Compound; Symmetry; Case; Theory; Remark; Typical nearest-neighbour W–W separation [Å]; Typical interatomic distance from tungsten to the closest copper atom [Å]; Typical interatomic distance from tungsten to the closest aluminum atom [Å]; Typical nearest-neighbour Cu–Cu separation [Å]; Typical interatomic distance from copper to the closest aluminum atom [Å]; Typical nearest-neighbour Al–Al separation [Å]
CuAl2; I4/mcm; randomly placed W atoms on Al sites, 11.9 per 100 lattice sites, or 18% of the Al sites; PBEsol; a cell changed shape, which a film might not allow; 2.63; 2.62; 2.63; 2.36; 2.47; 2.72